Computed values

TASK run on pyrite-type SiN2, (001) surface, 6.7 Å thick finished: absorbed-to-incident intensity ratio I_abs/I_0 at 589 nm (free-standing film) = 0.000 %, absorbed-to-incident intensity ratio I_abs/I_0 at 193 nm (free-standing film) = 3.664 %
rev-vdW-DF2 run on NbO2I (space group Pnma, orthorhombic), 2D sheet, number of layers: 1 finished: absorbed-to-incident intensity ratio I_abs/I_0 at 589 nm (free-standing film) = 3.372 %, absorbed-to-incident intensity ratio I_abs/I_0 at 193 nm (free-standing film) = 12.61 %
r2SCAN+D3(BJ) run on ScTaO4 (space group P2/m), sheet, 2 layers finished: absorbed-to-incident intensity ratio I_abs/I_0 at 589 nm (free-standing film) = 0.000 %, absorbed-to-incident intensity ratio I_abs/I_0 at 193 nm (free-standing film) = 15.24 %
r2SCAN run on HgPH3 (space group P21/m, monoclinic), 2D sheet, 2 layers thick finished: absorbed-to-incident intensity ratio I_abs/I_0 at 589 nm (free-standing film) = 0.000 %, absorbed-to-incident intensity ratio I_abs/I_0 at 193 nm (free-standing film) = 8.756 %
SCAN+rVV10 run on Ga3NP2 (space group I-4m2, tetragonal), (100) surface, 7.3 Å thick finished: absorbed-to-incident intensity ratio I_abs/I_0 at 589 nm (free-standing film) = 1.174 %, absorbed-to-incident intensity ratio I_abs/I_0 at 193 nm (free-standing film) = 19.54 %
PBEsol run on Ta2Nb (space group P-3m1, trigonal), (10-10) surface, 8.0 Å thick finished: absorbed-to-incident intensity ratio I_abs/I_0 at 589 nm (free-standing film) = 17.91 %, absorbed-to-incident intensity ratio I_abs/I_0 at 193 nm (free-standing film) = 11.52 %
HSE06 run on HgS (space group Pmn21, orthorhombic), (100) surface, 3.8 Å thick finished: absorbed-to-incident intensity ratio I_abs/I_0 at 589 nm (free-standing film) = 1.823 %, absorbed-to-incident intensity ratio I_abs/I_0 at 193 nm (free-standing film) = 10.29 %
r2SCAN run on GaN, film with its surfaces parallel to the (110) planes, ≈8 Å thick, Ga → In substitution at the outermost Ga sites finished: absorbed-to-incident intensity ratio I_abs/I_0 at 589 nm (free-standing film) = 8.678 %, absorbed-to-incident intensity ratio I_abs/I_0 at 193 nm (free-standing film) = 16.56 %
PBEsol run on ScAgSn (space group P-6m2), (11-20) surface, 4.7 Å film finished: absorbed-to-incident intensity ratio I_abs/I_0 at 589 nm (free-standing film) = 11.96 %, absorbed-to-incident intensity ratio I_abs/I_0 at 193 nm (free-standing film) = 4.316 %
HSE12 run on BSe (space group R-3m, rhombohedral), 2D sheet, 2 layers thick finished: absorbed-to-incident intensity ratio I_abs/I_0 at 589 nm (free-standing film) = 0.000 %, absorbed-to-incident intensity ratio I_abs/I_0 at 193 nm (free-standing film) = 29.27 %
HISS run on Rb2AuCuTe2, film with its surfaces parallel to the (100) planes, around 8 Å in thickness, indices relative to the ordered structure's axes (remark: doubtful) finished: absorbed-to-incident intensity ratio I_abs/I_0 at 589 nm (free-standing film) = 0.001 %
r2SCAN run on CsH2I (space group Pmmn), (100) surface, 10.8 Å film finished: absorbed-to-incident intensity ratio I_abs/I_0 at 589 nm (free-standing film) = 0.000 %, absorbed-to-incident intensity ratio I_abs/I_0 at 193 nm (free-standing film) = 11.62 %